formula, space group, system, theory, remark, formation energy [eV]
PtAuAg2, Pmm2, "neutral Ag vacancy (next to 6 Ag, 2 Au and 4 Pt), 32-atom cell, from the pure elements", vdW-DF3-opt2, doubtful: it includes the strain energy of another functional's geometry, 1.22
ScSbSe₂Te, P1, "neutral Se self-interstitial (Seᵢ), pure-element reservoirs, 40-atom supercell", r²SCAN+rVV10, -, 1.07
Na2H4AlO4Cl, P4/nmm, "neutral Cl vacancy, 48-atom cell, from the pure elements", hybrid DFT (HSE06), doubtful: it includes the strain energy of another functional's geometry, 4.40
Au₂AgIn₂Sn, P-4m2, "neutral Sn-on-Ag antisite defect (Sn_Ag), pure-element reservoirs, 24-atom supercell", DFT (LDA), doubtful: it includes the strain energy of another functional's geometry, -0.92
MoOBr₄, I4, "neutral O vacancy defect (Vac_O), pure-element reservoirs, 30-atom supercell", rVV10, -, 3.20
MgSnO₂, Aem2, "neutral Sn vacancy defect (Vac_Sn), pure-element reservoirs, 32-atom supercell", r²SCAN+D3(BJ), -, 0.27
CsSrF3, P4/mbm, "neutral Cs-on-Sr antisite, 40-atom cell, from the pure elements", hybrid DFT (HSE06), doubtful: it includes the strain energy of another functional's geometry, 8.44
Zn₈S₅Te₃, Cm, "neutral Te-on-S antisite defect (Te_S) (site 2 of 5), pure-element reservoirs, 32-atom supercell", MS-B86bl, doubtful: it includes the strain energy of another functional's geometry, 0.80
Nb₂RhAl₃, P6₃/mmc, "neutral Nb-on-Al antisite defect (Nb_Al), pure-element reservoirs, 36-atom supercell", r²SCAN-L, doubtful: it includes the strain energy of another functional's geometry, 1.35
BaAu₃Ga₂, P6/mmm, "neutral Ga-on-Ba antisite defect (Ga_Ba), pure-element reservoirs, 36-atom supercell", DFT-PBEsol, -, 2.42
In₂BiSbTe₄, P2/m, "neutral Sb vacancy defect (Vac_Sb), pure-element reservoirs, 32-atom supercell", r²SCAN+D3(BJ), doubtful, -0.30
Ge₄Si₃, Cm, "neutral Si vacancy defect (Vac_Si) (site 4 of 6), supercell size: 42 atoms, chemical potential limit: Ge-rich", r²SCAN+rVV10, doubtful: a label or description may not fit the structure that was computed, 3.11
MgSc2InN, P4/mmm, "neutral Sc-on-Mg antisite, 30-atom cell, from the pure elements", DFT (r2SCAN), -, -1.10
D019 trinickel aluminide, -, "neutral Ni vacancy defect (Vac_Ni), supercell size: 24 atoms, chemical potential limit: Ni-rich", TM, doubtful: it includes the strain energy of another functional's geometry, 1.88
Zr₂VNi₃, R-3m, "neutral Zr-on-vanadium antisite defect (Zr_V), pure-element reservoirs, 24-atom supercell", PET-OMat-S (machine-learned potential), -, 0.41
Sr3Ga3N5, P-1, "neutral Ga vacancy (site 1 of 3), 44-atom cell, from the pure elements", r²SCAN+D3(BJ), -, 5.51
Li₂TlGaSe₄, I-4, "neutral Ga vacancy defect (Vac_Ga), pure-element reservoirs, 64-atom supercell", PET-OMat-S (machine-learned potential), -, 3.53
Ta₃NbMo₂, P4/mmm, "neutral Nb-on-Ta antisite defect (Nb_Ta) (14-fold site), pure-element reservoirs, 24-atom supercell", r²SCAN+SOC, doubtful: it includes the strain energy of another functional's geometry, 0.06
RbAg₃Br₆, P1, "neutral Ag vacancy defect (Vac_Ag) (site 1 of 3), pure-element reservoirs, 30-atom supercell", SOGGA11, doubtful: it includes the strain energy of another functional's geometry, 0.89
HfRh₃B, Pm-3m, "neutral Rh vacancy defect (Vac_Rh), pure-element reservoirs, 35-atom supercell", MACE-MPA-0 (machine-learned potential), -, 0.69
ZrTaW₁₄, Cmmm, "neutral W vacancy defect (Vac_W) (site 6 of 6), pure-element reservoirs, 32-atom supercell", BEEF-vdW, doubtful: it includes the strain energy of another functional's geometry, 3.52
Ga3Al3P5Sb, P3m1, "neutral Ga vacancy (site 1 of 3), 36-atom cell, from the pure elements", DFT (LDA), doubtful: it includes the strain energy of another functional's geometry, 4.01
InGa₄Al₂As₇, R3m, "neutral As vacancy defect (Vac_As) (site 3 of 7), pure-element reservoirs, 42-atom supercell", DFT (r2SCAN), -, 4.50
Cr2Ir9Ni, P4/mmm, "neutral Cr-on-Ir antisite (site 3 of 4), 48-atom cell, from the pure elements", PET-OMat-S (machine-learned potential), -, 0.07